Computed values

We ran HSE06 on rhombohedral KPbInMoO6 (R3) and found that its theoretical least direct gap is 3.53 eV.
We ran r²SCAN on tetragonal Er2PdH6 (I4/mmm) and found that its bulk modulus is 108 GPa.